We ran rev-vdW-DF2 on the band of the antisymmetric deformation of CH3 bonded to C (2 modes per cell) at the reacting site after the step O-H* + Hf(MeCp)2Me(OMe) → O-Hf(MeCp)Me(OMe)* + MeCpH on (101)-oriented alpha-cristobalite SiO₂ with 4.9 Q3 Si-OH surface sites per nm² (slab model with a cell area of 1.6 nm²) (remark: such values missed their lab check in r2SCAN+rVV10; the product may have lower forms) and found that its mean harmonic wavenumber weighted by IR intensity is 1441 cm⁻¹.
We ran r2SCAN+rVV10 on a C atom (bonded to 3 H and N; one of 4 alike) of intact adsorbed Hf(NEtMe)4 on hydroxylated m-HfO₂(1̄11) with 2.3 terminal OH, 2.3 bridging OH and 2.3 H₂O per nm² (0.76 nm⁻² coverage) (remark: at best metastable, as a reacted form is lower; a bond of the surface opens) and found that its min. C-H bond distance is 1.09 angstrom, its max. C-H bond distance is 1.10 angstrom, its d(C–N) is 1.45 angstrom and its height relative to the topmost heavy atom of the surface before adsorption is 1.3 angstrom.
We ran DFT-HSE06 on Zn on Al's site next to Zn on Al's site in alpha-Al2O3 in R-3c (charge 0, spin 1, about Ci symmetry, nucleus: Zn with 6 O at 1.91 to 2.16 Å, part of the defect, 1.98 Å from the atom with the most spin, mean of 2 alike) (remark: HSE06, which gave the structure, may spread the hole too far; the isotropic part lacks core polarization) and found that its ⁶⁷Zn principal hyperfine coupling constant (smallest in magnitude) is -23.1 MHz, its zinc-67 hyperfine interaction along the principal axis of intermediate coupling strength is -29.6 MHz and its largest-magnitude principal value of the ⁶⁷Zn hyperfine tensor is -30.2 MHz.